Computed values

dititanium nitride (P4$_2$/mnm), aluminum in an interstitial position
functional: r2SCAN meta-GGA
magnetic moment on the Al atom: 0.0 μB
defect relaxation volume: 12.9 Å3
shortest aluminum-titanium distance: 2.32 Å
shortest aluminum-nitrogen distance: 2.66 Å

copper (Fm$\bar{3}$m), Al-Mn complex formed by replacing two Cu atoms with one Al and one Mn, supercell of 108 sites, pair distance 4.40 Å, ideal sites 4.37 Å apart, 2 shared host neighbours
functional: r2SCAN meta-GGA
magnetic moment on the Al atom: 0.00 μB
magnetic moment on the Mn atom: 3.92 μB